Computed values

Task: estimate the PBEsol result for Y2Au2SnGe (P3m1) (1 + 1 superlattice) (remark: doubtful: it includes the strain energy of another functional's geometry).
Answer: formation energy per atom -0.88 eV atom⁻¹

Q: What does WC give for Cd3ZnS2TeSe (Pm) (2 + 2 superlattice)?
A: The cell volume per atom is 26.8 Å³ per atom.

Task: estimate the rSCAN result for CoNiSi2Ge2 (P4mm) (1 + 1 superlattice).
Answer: average DOS within approximately ±0.4 eV of the Fermi level 0.210 states/eV per atom

Q: What does PBEsol give for NaAuO (Cmme) (remark: doubtful)?
A: The directionally averaged hole effective mass (harmonic mean) is 1.451 m_0.

Task: estimate the PW91 result for YAlGe (Cmcm) (remark: doubtful: it includes the strain energy of another functional's geometry).
Answer: formation energy per atom -0.68 eV atom⁻¹

Task: estimate the MACE-MPA-0 (machine-learned potential) result for MgHg2Se3 (C2) (remark: doubtful: it relaxed to a cell whose proportions differ from the given one's by over 8%).
Answer: B_0 17 GPa

Task: estimate the PBE+D3(BJ) result for a sheet of TaSe2 (two layers, parallel, Se over Se).
Answer: a-axis lattice constant 3.432 angstrom, mean NN distance 2.598 angstrom, out-of-plane distance between the outermost atoms 10.21 angstrom and spacing d between monolayer centers in the bilayer 6.840 angstrom

Task: estimate the HSE06@PBE result for a sheet of MoSe2 (two layers, turned 180°, Se over Mo).
Answer: calculated energy band gap 1.59 eV